Calculated properties

tetragonal La2Ir3NiP4 (space group P-4m2, #115), Vac(P) (q = 0) center (site 1 of 3), 40-atom host supercell, chemical potentials taken from the elemental phases; r²SCAN+SOC; formation energy E_f 2.19 eV